When a single W adatom on the Ru(0001) surface whose outermost layer is one-quarter Ni is calculated with PBEsol (remark: not checked against measurements; the added element's arrangement is assumed), the hopping barrier along the easiest diffusion direction is 0.828 eV. When a single Mo adatom on the Cu(111) surface whose outermost layer is one-quarter Mg is calculated with r2SCAN+rVV10 (remark: not checked against measurements; the added element's arrangement is assumed), the hopping barrier along the easiest diffusion direction is 0.616 eV and the Ea for exchange with a surface atom is 1.120 eV. When a single Ta adatom on bare θ-TaN(0001), ending in Ta is calculated with RPBE (remark: the same calculation in r2SCAN+rVV10 missed its lab check on barriers), the hopping barrier along the easiest diffusion direction is 0.186 eV. We ran r2SCAN+rVV10 on a single Ru adatom on the Co(0001) surface whose outermost layer is one-quarter Sb (remark: not checked against measurements; the adatom is metastable, as it's lower once it enters or rearranges the surface; the added element's arrangement is assumed) and found that its hopping barrier along the easiest diffusion direction is 0.565 eV and its Ea for exchange with a surface atom is 0.902 eV. When a single Ru adatom on the W(110) surface whose outermost layer is one-quarter Cu is calculated with PBEsol (remark: not checked against measurements; the added element's arrangement is assumed), the hopping barrier along the easiest diffusion direction is 1.219 eV and the Ea for exchange with a surface atom is 1.065 eV. We ran RPBE on Ru/Ir(111) (single adatom) (remark: the same calculation in r2SCAN+rVV10 missed its lab check on barriers; functionals disagree on its spin) and found that its hopping barrier along the easiest diffusion direction is 0.278 eV. We ran r2SCAN+rVV10 on Cu/Pd(100) (single adatom) (remark: this method missed its lab check on barriers; the slab's magnetism may be an artefact) and found that its hopping barrier along the easiest diffusion direction is 0.745 eV and its Ea for exchange with a surface atom is 0.861 eV. We ran r2SCAN+rVV10 on Co/Mo(110) (single adatom) (remark: this method missed its lab check on barriers; functionals disagree on its spin) and found that its hopping barrier along the easiest diffusion direction is 0.387 eV. We ran r2SCAN+rVV10 on a single Co adatom on TiN(111), with a full layer of O in the places of the next N (remark: this method missed its lab check on barriers; an idealized termination) and found that its hopping barrier along the easiest diffusion direction is 0.411 eV. When a single Cu adatom on the Ta(110) surface whose outermost layer is one-quarter Co is calculated with RPBE (remark: not checked against measurements; the slab's magnetism may be an artefact; the added element's arrangement is assumed), the hopping barrier along the easiest diffusion direction is 0.475 eV and the Ea for exchange with a surface atom is 0.817 eV. We ran RPBE on Cl/Ni(111) (single adatom) (remark: the same calculation in r2SCAN+rVV10 missed its lab check on barriers) and found that its hopping barrier along the easiest diffusion direction is 0.129 eV. We ran r2SCAN+rVV10 on a single Au atom adsorbed on the pristine β-Mo2N(001) surface (remark: this method missed its lab check on barriers; the slab's magnetism may be an artefact) and found that its hopping barrier along the easiest diffusion direction is 0.901 eV and its Ea for hopping along the second-fastest diffusion direction is 0.973 eV. We ran PBEsol on Rh adatom (single) on Rh(111), top layer Rh_3Ge in composition (remark: not checked against measurements; the added element's arrangement is assumed) and found that its hopping barrier along the easiest diffusion direction is 0.637 eV and its Ea for exchange with a surface atom is 1.121 eV. We ran PBEsol on a single Cu adatom on a MoS2 monolayer (remark: the same calculation in r2SCAN+rVV10 missed its lab check on barriers) and found that its hopping barrier along the easiest diffusion direction is 0.337 eV. When a single W atom adsorbed on monolayer 1T-HfS2 is calculated with HSE06//r2SCAN+rVV10 (remark: the same calculation in r2SCAN+rVV10 missed its lab check on barriers), the hopping barrier along the easiest diffusion direction is 1.221 eV. We ran r2SCAN+rVV10 on one Al adatom on Si(111):Cl (one Cl on each surface Si) (remark: this method missed its lab check on barriers; may depend on the cell and k-mesh) and found that its hopping barrier along the easiest diffusion direction is 0.143 eV.